| Crystal | Symmetry | Functional | net magnetization [μ_B/atom] |
|---|---|---|---|
| ZrSnTe4 | P2/m | r2SCAN meta-GGA | 0.0 |
| Cu8TiSn3S12 | P1 | B3LYP | 0.0 |
| Cu2SiS3 | Imm2 | r2SCAN meta-GGA | 0.0 |
| low-temperature orthorhombic La2NiO4 | - | r2SCAN meta-GGA | 0.0 |